Calculated properties

MgAg₂GeSeTe₃ [Cm] was studied in OFR2 (remark: doubtful: the gap is so narrow that the bands may be crossed or inverted), where its calculated direct gap E_g,dir equals 0.155 eV.
the indium gallium aluminum antimonide In₂GaAl₃Sb₆ [P4̄m2] was studied in M06-2X, where its calculated band gap equals 3.17 eV.